{"formula": "tetragonal Rh2TaMg", "sg": "I4/mmm, tetragonal", "xc": "DFT-r2SCAN", "density of states within about 0.4 eV of the Fermi level [states/eV per atom]": 0.406}
{"formula": "monoclinic Al3Y2Si2", "sg": "C2/m, monoclinic", "case": "(001) surface plane, 6.4 Å film", "xc": "DFT (LDA)", "remark": "doubtful: it includes the strain energy of another functional's geometry", "surface energy [J/m²]": 1.56}
{"formula": "cubic Ni3MnS4", "sg": "P-43m, cubic", "xc": "PBEsol+DMFT", "largest lasting moment of a d shell in the paramagnet [μB]": 0.126, "largest instantaneous moment of a d shell [μB]": 1.992}
{"formula": "HfTiTe4", "sg": "P2/m", "xc": "HSE06+D3(BJ)", "remark": "doubtful: it includes the strain energy of another functional's geometry", "formation energy [eV per atom]": -0.87}
{"formula": "triclinic ordered Zr1.5Ti0.5MoN3", "sg": "P-1, triclinic", "case": "neutral vacant N site (Vac_N) (next to 1 Mo, 2 Ti and 3 Zr), 36-atom cell, from the pure elements", "xc": "DFT-HSE06", "remark": "doubtful: it includes the strain energy of another functional's geometry", "formation energy [eV]": 3.46}
{"formula": "α-GaBr2", "sg": "Pnna, orthorhombic", "case": "(001) surface plane, 5.0 Å film", "xc": "SOGGA", "electron affinity [eV]": 3.21}
{"formula": "monoclinic ordered Hf0.2Zr0.8Se2", "sg": "C2/m, monoclinic", "xc": "r2SCAN+D3(BJ)", "remark": "doubtful", "mean electron effective mass [electron masses]": 0.52}
{"formula": "tetragonal V2MgO4", "sg": "I41/amd, tetragonal", "case": "Pb atom occupying a vanadium lattice site (Pb_V), 1 in 8", "xc": "DFT-HSE06", "remark": "doubtful: it includes the strain energy of another functional's geometry", "substitution energy [eV]": 7.15}